First-principles data

Task: estimate the PBEsol result for Au3Sb (space group Pmm2, No. 25).
Answer: formation energy 0.07 eV/atom